DFT results

InAlP2 in P-4m2, (100)-plane biaxial strain: +1.5% | GW (G₀W₀@HSE06) | theoretical energy gap 2.28 eV; vs lab value: Al0.5In0.5P (alloy, F-43m): smallest direct gap 2.61 eV (film, 6e+17 carriers per cm³, p-type cladding layer in laser structure, photoreflectance)
In3GaP2Sb2 in C2, (100)-plane biaxial strain: +1% | GW (G₀W₀@r2SCAN) | theoretical energy gap 0.72 eV
cadmium diarsenide in I4_122, (110)-plane biaxial strain: -4.5% | LDA | theoretical energy gap 0.32 eV; vs lab value: unstrained CdAs2 (I4122): band gap 1.0 eV (approximate value, crystalline)
Nb2W2CN3 in Pmm2, on the lattice of V2W2CN3 | HSE | theoretical energy gap 0.00 eV
Cd2Zn3S2Se3 in R3m, -2% biaxial strain in the (11-20) plane | r²SCAN | theoretical energy gap 1.25 eV
Cs2NaTa3O9 in P-3m1 | HSE | theoretical energy gap 3.34 eV
Y3Au2In in P4/mmm, (100)-plane biaxial strain: -2% | WC | theoretical energy gap 0.00 eV
SrMg2TeO6 in R-3 | QSGW | theoretical energy gap 6.96 eV
Rb2BiSbO4 in C2, -3% [100] uniaxial strain | GGA-PBEsol | theoretical energy gap 2.00 eV
ZnHfN2 in P3m1, at a pressure of 5 GPa | B1WC | theoretical energy gap 3.37 eV
YScAlN3 in P3m1, -0.8% [1-100] uniaxial strain | N12 | theoretical energy gap 0.20 eV
LaSeO3Cl in P21/m | DD-r2SCANH | theoretical energy gap 8.15 eV
Au3Ag in Pmm2 | MS-PBEl | theoretical energy gap 0.00 eV
BaWSe4 in I41/amd, +2% biaxial strain in the (001) plane | HSE | theoretical energy gap 1.75 eV
MgIn3 in I4/mmm, same cell size and shape as TiIn3 | OFR2 | theoretical energy gap 0.00 eV
Ba5In in P4/mmm, (100)-plane biaxial strain: -1.2% | r2SCAN+SOC | theoretical energy gap 0.00 eV
InAl3AsBi3 in R3m, on the lattice of InAl3AsSb3 | HSE | theoretical energy gap 0.00 eV
TiAs2O6Cl2 in P-3 | GW (G₀W₀@HSE06) | theoretical energy gap 6.38 eV
BaCaF4 in I4_1/amd, same cell size and shape as SrCaF4 | r2SCANh | theoretical energy gap 8.69 eV
Zn3Ga5 in R-3m | AM05 | theoretical energy gap 0.00 eV
TaWMo2S8 in P3m1, +0.5% biaxial strain in the (0001) plane | r2SCAN+D3(BJ) | theoretical energy gap 0.00 eV
indium orthoniobate in Pnc2, (001)-plane biaxial strain: +2.4% | GGA-PBEsol | theoretical energy gap 3.02 eV
NaAg2InCl6 in R3 | WC | theoretical energy gap 1.52 eV
TiNi2Al3 in P4/mmm | sX-LDA | theoretical energy gap 0.00 eV